Simulation summary

Zr-site Al near the a-ZrO2/a-Al2O3 interface, 4.7 Å into the amorphous ZrO2 from interface 1, at a site bonded to 6 O by r2SCAN (remark: one site in one model; shallow levels aren't counted) -> stable charge q between the valence and conduction band edges of a-ZrO2 -1 e